First-principles data

Q: What does DFT (LDA) give for CdZnSe2 in P3m1?
A: The frequency of the lowest Γ-point optical mode (negative values denote imaginary frequencies) is 41.38 cm-1.

Task: estimate the PBE+D3(BJ) result for AsBiSeTe2 in R3m, rhombohedral.
Answer: frequency of the lowest Γ-point optical mode (negative values denote imaginary frequencies) 47.13 cm-1

Q: What does MACE-MPA-0 (machine-learned potential) give for CdHgSTe in P3m1, trigonal (fixed HgZnSTe cell)?
A: The frequency of the lowest Γ-point optical mode (negative values denote imaginary frequencies) is 14.59 cm-1.

Q: What does PBE+D3(BJ) give for Ga2SiTe in P3m1, trigonal (+2% (0001) biaxial strain)?
A: The frequency of the lowest Γ-point optical mode (negative values denote imaginary frequencies) is 42.16 cm-1.

Task: estimate the PBE+rVV10L result for AlGaN2 in P3m1, trigonal.
Answer: frequency of the lowest Γ-point optical mode (negative values denote imaginary frequencies) 181.1 cm-1

Q: What does PBEsol+D3(BJ) give for MgSe2Zn in P3m1, trigonal (-0.8% (0001) biaxial strain)?
A: The frequency of the lowest Γ-point optical mode (negative values denote imaginary frequencies) is 48.84 cm-1.

Task: estimate the MACE-MPA-0 (machine-learned potential) result for As4CdIn4Se in R3m, rhombohedral.
Answer: frequency of the lowest Γ-point optical mode (negative values denote imaginary frequencies) 27.02 cm-1

Q: What does Stillinger-Weber (force field) give for Cd3HgS2Se2 in Pmm2, orthorhombic?
A: The frequency of the lowest Γ-point optical mode (negative values denote imaginary frequencies) is 59.11 cm-1.

Q: What does rigid-ion Morse (force field) give for MgCo5O6 in Cm?
A: The frequency of the lowest Γ-point optical mode (negative values denote imaginary frequencies) is 78.58 cm-1.

Task: estimate the EAM (force field) result for Cu2TaTi in Pmm2, orthorhombic (remark: doubtful: it relaxed to a cell whose proportions differ from the given one's by over 8%).
Answer: frequency of the lowest Γ-point optical mode (negative values denote imaginary frequencies) 14.09 cm-1

Q: What does PW91 give for rutile cobaltous fluoride?
A: The frequency of the lowest Γ-point optical mode (negative values denote imaginary frequencies) is 104.2 cm-1.

Task: estimate the DFT-PBEsol result for H6Na2Pt in Fm-3m, cubic.
Answer: frequency of the lowest Γ-point optical mode (negative values denote imaginary frequencies) 136.0 cm-1, average high-frequency dielectric constant 3.426, isotropically averaged refractive index n(λ → ∞) 1.851 and signed birefringence (nε − nω) 0.000